crystal & system & method & calculated electronic band gap [eV] \\
\hline
Sb$_{2}$STe$_{2}$ & 2D slab, under an in-plane biaxial strain of +1.5% & HSE & 1.1 \\